First-principles data

Task: estimate the HSE06 ΔSCF result for a Si atom (bonded to 4 O at 1.61 to 1.65 Å; 4.7 Å from the defect's centre; 4.1 Å into the amorphous SiO2 from the interface) at a Si dangling bond (backed by three O) (charge 0; spin moment 1 μB; 3.5 Å into the amorphous SiO2 from the interface) in a stack of Si(110) with an overlayer of SiO2 (model 2) (remark: atoms' shifts narrowly missed their lab check; one small model of the interface; the mean of any spin-split line; the frozen core made Si's shifts 12% too large in test molecules).
Answer: Si 2p binding energy shift with respect to the same atom without the defect 0.01 eV